Calculated properties

AMSET (on HSE06's bands) run on InZnCsAs2 (space group Pnma, no. 62), wavelength: 940, thickness: 600, diameter: 5, bias: 1.2, gap: HSE06, bands: hse06 finished: electron mobility (μe) in the PD = 1707.5 cm²/(V s), hole drift mobility in the photodiode = 148.3 cm²/(V s)
AMSET (on r²SCAN's bands) run on MoO3 (space group P-1, no. 2), wavelength: 355, thickness: 2000, diameter: 50, bias: 3, gap: HSE06, bands: semilocal finished: electron mobility (μe) in the PD = 44.4 cm²/(V s), hole drift mobility in the photodiode = 7.3 cm²/(V s)
AMSET (on HSE06's bands) run on BaCd2As2 (space group Pnma), wavelength: 940, thickness: 600, diameter: 5, bias: 1.2, gap: HSE06, bands: hse06 finished: electron mobility (μe) in the PD = 458.7 cm²/(V s), hole drift mobility in the photodiode = 77.3 cm²/(V s)
AMSET (on r²SCAN's bands) run on RbMgAsO4 (space group P21/m) finished: electron mobility (μe) in the PD = 18.6 cm²/(V s), hole drift mobility in the photodiode = 0.8 cm²/(V s)